DFT results

crystal; symmetry; system; functional; remark; result
Ta₂Mo₂Ge₃Si₅; Amm2; constrained to the V₂Mo₂Ge₃Si₅ lattice; RPBE; -; density of states within about 0.4 eV of the Fermi level 0.268 states/eV per atom
TaIr₃O₈; Cmmm; uniaxially strained by -0.75% along [001]; PBE; doubtful: the average over energy may be far from the value at the Fermi level itself, and can even change the other way; density of states within about 0.4 eV of the Fermi level 0.347 states/eV per atom
MnZnPI; Cm; +2.25% biaxial strain in the (010) plane, other dimensions held; PBE; -; "density of states within about 0.4 eV of the Fermi level 0.153 states/eV per atom; largest spin moment on one atom 3.967 μB; energy relative to the unstrained cell 4.128 meV/atom; mean in-plane stress, positive in tension 1.152 GPa"
MoTi₄V₂N₇; R3m; constrained to the ZrTi₄V₂N₇ lattice; PBEsol; -; density of states within about 0.4 eV of the Fermi level 0.560 states/eV per atom
La₂Ni₄Zn₃Ge₃; P6/mmm; -; PBE; -; density of states within about 0.4 eV of the Fermi level 0.543 states/eV per atom
WV₂ReS₈; Pmm2; constrained to the WMo₂ReS₈ lattice; rev-vdW-DF2; -; density of states within about 0.4 eV of the Fermi level 0.299 states/eV per atom
Ta2Re2S5Te3; Cm; -; r²SCAN+D3(BJ)-ATM; -; density of states within about 0.4 eV of the Fermi level 0.193 states/eV per atom
CrTiCN; Cm; -; PW91; -; "density of states within about 0.4 eV of the Fermi level 0.280 states/eV per atom; largest spin moment on one atom 2.079 μB"
Fe₁₁Ni; P6̄m2; constrained to the Ru₁₁Ni lattice; PBEsol; -; "density of states within about 0.4 eV of the Fermi level 1.454 states/eV per atom; spin polarisation near the Fermi level -73.56 %; largest spin moment on one atom 2.767 μB"
Fe2GeS4; Fd-3m; -0.8% biaxial strain in the (001) plane; PBE; -; density of states within about 0.4 eV of the Fermi level 0.499 states/eV per atom
Ta₂VNb₃C₆; C2/m; biaxially strained by +2.25% in the (100) plane; r²SCAN; -; "density of states within about 0.4 eV of the Fermi level 0.402 states/eV per atom; energy relative to the unstrained cell 24.43 meV/atom; mean in-plane stress, positive in tension 15.21 GPa"
W₂NbCrN₄; P3m1; biaxially strained by -1% in the (0001) plane; PBEsol; -; "density of states within about 0.4 eV of the Fermi level 0.459 states/eV per atom; energy relative to the unstrained cell 4.647 meV/atom; mean in-plane stress, positive in tension -7.922 GPa"